Computed values

| compound | space group | method | remark | formation energy referenced to the Cmcm phases of LaPdGe2 and LaPdSi2 [meV per atom] |
|---|---|---|---|---|
| La2Pd2Si3Ge | Amm2 | r2SCAN+SOC | doubtful: it includes the strain energy of another functional's geometry | -11.17 |